crystal; case; method; remark; energy of the transition state with respect to the neutral dangling bond plus free HF [eV]
three-coordinated Si defect (2 × Si, 1 × O neighbors) near the interface of Si(001) with HfO2; 0.6 Å into the Si from interface 2, the lower (001) face of Si against HfO2, total charge 0, reaction: among the atoms of Si• + HF, a step that breaks Hf-F and O-Hf and forms Si-F; DFT (r2SCAN); "one path at one site in one model; a more direct path may be much lower; not checked against measurements"; -0.13
dangling bond on a Ga atom back-bonded to two Sb and one O, near the interface between Al2O3 and GaSb(001) terminated by Ga; 0.2 Å into the GaSb from interface 1, the upper cation-terminated (001) face of GaSb against Al2O3, total charge 0, reaction: Ga• + HF → Ga-F + H; DFT (r2SCAN); "one path at one site in one model; the released atom ends up bonded, not free; an end point may not be fully relaxed; a higher saddle may be missing; more than one step, with one saddle converged; not checked against measurements"; 0.55